Computed values

- GaAl2Sb3 [Cc]: r²SCAN+rVV10, harmonic square root of the one-axis MSD of antimony atoms at 298 K from vdW-corrected r²SCAN 0.097 Å
- Na2Si2O5 [P21/c]: r²SCAN formation energy -2.7 eV/atom [measured: formation enthalpy -589.8 kcal/mol (β, 298 K, form stable up to 951 K)]
- Na3Li2SrNbNiAs4 [Pm]: r²SCAN+rVV10 B<sub>0</sub> 26 GPa
- rhombohedral CdSnI<sub>6</sub> [R3, rhombohedral]: r²SCAN+rVV10 formation energy -0.5 eV/atom
- monoclinic RbTe<sub>2</sub>O<sub>6</sub> [C2/m, monoclinic]: r²SCAN B<sub>0</sub> 87 GPa
- Mg3WO6 [P21/c]: r²SCAN+U net spin moment 0.0 Bohr magnetons per atom
- CdAl2Te4 [R-3m]: HSE06+D3 mean atomic volume 30 A^3/atom
- cubic Sr<sub>2</sub>NiO<sub>4</sub> [Fd-3m, cubic]: r²SCAN mean atomic volume 15 A^3/atom